LaNiGa in P4/nmm by DFT-PBEsol -> lowest optical phonon at the zone centre (negative if imaginary) 76.02 cm⁻¹
In1 Zn1 in P6₃/mmc by DFT-HSE06 -> calculated band gap 0.00 eV
N3 Ru1 W2 in R32 by DFT-r2SCAN -> volume 10.1 Å³/atom
Cd2 Te3 Zn1 in P3m1, -0.5% biaxial strain in the (0001) plane by Stillinger-Weber (force field) -> energy relative to the unstrained cell 0.475 meV/atom, mean in-plane stress, positive in tension -0.463 GPa